[DFT-r2SCAN] RbAgO (space group I4/mmm): energy above hull = 0.0 meV/atom, cohesive energy = 3.01 eV/atom, density = 4.76 g/cm³
[DFT-HSE06] C6H8BaN6O8 (space group P-1): theoretical least direct gap = 6.07 eV, theoretical band gap with spin-orbit coupling = 6.03 eV
[DFT-r2SCAN] Y2Ti2GeSi (space group P4mm) (remark: metallic, and in good metals electrons carry most of the heat): electronic thermal conductivity by Wiedemann Franz at 300 K = 11 W/(m K), bulk over shear modulus = 1.49, longitudinal sound speed = 5.94 km/s, transverse sound speed = 3.54 km/s, mean sound speed = 3.92 km/s, Debye temperature = 423 K, minimum lattice thermal conductivity = 0.95 W/(m K)
[DFT-r2SCAN] CuCrHfSe4 (space group Imma): distance to the next valence band of its spin = 0.00 eV
[DFT-r2SCAN] SrMg2PtZn (space group I4mm): reflectance (450 nm) = 55 %, reflectance (550 nm) = 71 %, reflectance (633 nm) = 69 %, reflectance (650 nm) = 69 %
[DFT-r2SCAN] HfRh6Ge4 (space group P-6m2): nearest neighbours (Rh–Ge) = 2.41 Å, nearest neighbours (Hf–Rh) = 3.03 Å
[DFT-r2SCAN] BaAu2AlGe (space group P4/nmm): colour CIELAB (L*) = 78, colour CIELAB (a*) = -2, colour CIELAB (b*) = 4, colour CIELAB (C*) = 5
[DFT-r2SCAN] Rb2Rh3S4 (space group Fmmm): quadrupole coupling size (S) = 8.14 MHz, highest NQR line (S) = 4.07 MHz